Simulation summary

- Zr3Pt4As4 (I-42m): PBEsol formation energy from the elements -0.81 eV/atom